DFT results

Within PBEsol, Mg2Ge3ZnS6 (P2/m) (at 6 GPa) is found to have an electronic DOS in a window of about ±0.4 eV centered on the Fermi energy of 0.065 states/eV per atom.
Within HSE06, monoclinic Ru5Co2Ni5 (C2/m, monoclinic) is found to have an electronic DOS in a window of about ±0.4 eV centered on the Fermi energy of 0.504 states/eV per atom, a spin polarisation in the vicinity of the Fermi level of -8.68 % and a largest atomic spin magnetic moment of 2.176 μ_B.
Within HSE12, monoclinic Ni6Au2SnPb11 (Pm, monoclinic) is found to have an electronic DOS in a window of about ±0.4 eV centered on the Fermi energy of 0.347 states/eV per atom.
Within r2SCAN+D3(BJ), trigonal PdTeSe (P-3m1, trigonal) is found to have an electronic DOS in a window of about ±0.4 eV centered on the Fermi energy of 0.430 states/eV per atom, an arithmetic mean of the Voigt and Reuss shear moduli of 21.31 GPa, a VRH-averaged elastic modulus E of 57.86 GPa, an elastic stiffness c11 of 134.8 GPa, an elastic stiffness c12 of 57.76 GPa and an elastic stiffness c13 of 46.14 GPa.
orthorhombic AuGa2 (Cmce, orthorhombic) was studied in r2SCAN, where its electronic DOS in a window of about ±0.4 eV centered on the Fermi energy equals 0.301 states/eV per atom.
trigonal Ba3FeTa2O9 (P-3m1, trigonal) (biaxially strained by -3% in the (0001) plane) was studied in r2SCAN+rVV10 (remark: doubtful: the run may have ended in a false, metastable or unconverged electronic or spin state), where its electronic DOS in a window of about ±0.4 eV centered on the Fermi energy equals 0.160 states/eV per atom and its spin polarisation in the vicinity of the Fermi level equals -99.88 %.
Within HSE06, tetragonal Pu3Sn (P4mm, tetragonal) (biaxially strained by +1.5% in the (100) plane) (remark: doubtful: the cells may be in different spin or electronic states, so their differences needn't come from the stated change) is found to have an electronic DOS in a window of about ±0.4 eV centered on the Fermi energy of 0.619 states/eV per atom.
monoclinic ordered LaZnAl0.75In0.25 (Pm, monoclinic) (uniaxial strain ε = -2.25% along [100]) was studied in MGGAC, where its electronic DOS in a window of about ±0.4 eV centered on the Fermi energy equals 0.509 states/eV per atom.
Within HSE06+D3(BJ), triclinic ordered MoSe1.5Te0.5 (P-1, triclinic) (ordered, space group P-1, 41% unlike pairs) is found to have an electronic DOS in a window of about ±0.4 eV centered on the Fermi energy of 0.155 states/eV per atom.
tetragonal CrGeO4 (P-421m, tetragonal) was studied in TASK, where its electronic DOS in a window of about ±0.4 eV centered on the Fermi energy equals 0.192 states/eV per atom, its spin polarisation in the vicinity of the Fermi level equals 99.88 % and its largest atomic spin magnetic moment equals 2.420 μ_B.
Within r2SCAN, rhombohedral Y3Pd2Ga7 (R-3m, rhombohedral) (at the lattice parameters of Y3Pd2Al7) is found to have an electronic DOS in a window of about ±0.4 eV centered on the Fermi energy of 0.411 states/eV per atom.
monoclinic MoAu4 (C2/m, monoclinic) was studied in PBEsol, where its electronic DOS in a window of about ±0.4 eV centered on the Fermi energy equals 0.828 states/eV per atom and its largest atomic spin magnetic moment equals 1.305 μ_B.